Simulation summary

With rev-vdW-DF2 on r²SCAN+rVV10 geometries, we obtain for the reaction Ge-Se + HF → Ge-F + H-Se of one molecule with one Ge-Se bond in vitreous GeSe2 (attack at the Ge of one GeSe4 unit, 2.4 Å bond picked for low final-state energy, leaving Se shared by 2 Ge with a bridging angle of 79°) (remark: barely checked against measurements; a learned potential made the glass; probably about 0.2 eV too low, to judge by coupled cluster on molecules; the highest of 2 saddles) a transition state energy E_TS (referenced to the free gas and pristine glass) of 0.74 eV and an activation energy relative to the molecule's lowest-energy state next to the bond of 1.08 eV.

Calculations on the reaction Si-CH3 + HBr → Si-Br + CH4 of one molecule with one Si-CH3 bond in Si22C22O33H66 model of organosilicate glass (SiCOH) with a methyl-to-silicon ratio of 1 (mean of representative bonds, n = 3) with r²SCAN on r²SCAN+rVV10 geometries (remark: barely checked against measurements; the glass is a bond-switching model; probably about 0.2 eV too low, to judge by coupled cluster on molecules) yield a transition state energy E_TS (referenced to the free gas and pristine glass) of 1.80 eV and an activation energy relative to the molecule's lowest-energy state next to the bond of 1.77 eV.

With rev-vdW-DF2 on r²SCAN+rVV10 geometries, we obtain for the reaction As-Se + NH3 → As-NH2 + H-Se of one molecule with one As-Se bond in vitreous As2Se3 (for one representative 2.5 Å As–Se bond, attacked As coordinated by 3 Se, leaving Se by 2 As, As–Se–As angle 88°) (remark: barely checked against measurements; a learned potential made the glass; probably about 0.2 eV too low, to judge by coupled cluster on molecules; the attacked bond doesn't fully break) a transition state energy E_TS (referenced to the free gas and pristine glass) of 1.15 eV and an activation energy relative to the molecule's lowest-energy state next to the bond of 1.10 eV.

Calculations on the reaction Ti-O + NH3 → Ti-NH2 + H-O of one molecule with one Ti-O bond in vitreous TiSi2O6 (lowest obtained in a survey of bonds of the same type) with r²SCAN+rVV10 (remark: barely checked against measurements; a learned potential made the glass; probably about 0.2 eV too low, to judge by coupled cluster on molecules; the search is unsure in glasses with a metal; a higher saddle may lie on the way) yield a transition state energy E_TS (referenced to the free gas and pristine glass) of 0.04 eV.